Q: What does PBEsol give for a 4-atom W cluster on Si(111), with one CH3 on each top Si atom (lowest form found, unreacted with the surface) (remark: the same calculation in r2SCAN+rVV10 missed its lab check; the intact adatom is only metastable; rests on an intact structure that is metastable against reacting with the surface)?
A: The island binding energy per atom with respect to well-separated adatoms (> 0 if bound) is 4.28 eV.